We ran rev-vdW-DF2 on CCHCHCCCH2CH2CO adsorbed on the Ru (0001) facet and found that its q_ads (Bader) is -1.52 e, its adsorption-induced work function shift Δφ for a surface area of 1.02 nm² per adsorbate is -0.97 eV and its highest harmonic wavenumber of the adsorbate is 3060 cm-1.
We ran rev-vdW-DF2 on MoO(C6H6) adsorbed on the Mo (110) facet and found that its q_ads (Bader) is -1.90 e, its adsorption-induced work function shift Δφ for a surface area of 1.12 nm² per adsorbate is -0.90 eV and its highest harmonic wavenumber of the adsorbate is 3070 cm-1.